1. charge-compensated La-doped tetragonal ZrO2 (P42/nmc) with La on 6.25% of cation sites and vacancies on 1.56% of O sites, clamped to the polar phase's (001) plane at -1% biaxial strain, in its own lowest orientation, one quasi-random Zr30La2O63 cell: r²SCAN+rVV10 volume per cation site 33.96 Å³, mean in-plane stress (positive if tensile) -3.0 GPa
2. Al-doped t-HfO2 (P42/nmc) with 6.25% cation substitution, 1.56% charge-compensating and 3.12% uncompensated O vacancies per O site, stress-free, one quasi-random Hf30Al2O61 cell: r²SCAN+rVV10 (remark: the tetragonal cell is distorted, and is tetragonal only on average) volume per cation site 32.64 Å³